Calculated properties

[DFT (r2SCAN)] monoclinic Zn3Ag5Al4 (Cm) (remark: doubtful: the cell and its end members may not have kept one structure): energy of mixing from Ag2Al and Zn2Al in the Cmcm structure = -24.09 meV/atom